First-principles data

crystal  case  theory  remark  result
InGaZnO4 (amorphous, quench rate = 270 K/ps)  metal with a share of the trapped electrons at interstitial H (charge -1; with two electrons trapped on metals)  HSE06 ΔSCF on r2SCAN geometries  not checked against measurements; a learned potential made the glass; most sites may ionize in a larger cell; some sites include a lasting rearrangement of the glass; most sites are probably less stable than at charge +1  1-sigma scatter of the Zn 2p core-electron binding energy shift (ΔCEBE) across 7 sites where the atom concerned is zinc 0.39 eV
amorphous In-Ga-Zn-O (In:Ga:Zn = 1:3:2)  nearest metal to an H on metal at an O vacancy holding one H (charge -1; with two electrons trapped on metals)  LAK ΔSCF on r2SCAN geometries  not checked against measurements; a learned potential made the glass; some sites may ionize in a larger cell; some sites aren't minima in HSE06; some sites include a lasting rearrangement of the glass; most sites are probably less stable than at charge +1  1-sigma scatter of the Zn 2p core-electron binding energy shift (ΔCEBE) across 6 sites where the atom concerned is zinc 0.25 eV
a-Ga-Zn-O (cation ratio Ga:Zn = 1:5)  metal atom (of those within 4 Å) whose 1s level changes most at interstitial H (charge +1)  HSE06 ΔSCF on r2SCAN geometries  not checked against measurements; a learned potential made the glass; some sites include a lasting rearrangement of the glass  1-sigma scatter of the Zn 2p core-electron binding energy shift (ΔCEBE) across 6 sites where the atom concerned is zinc 0.31 eV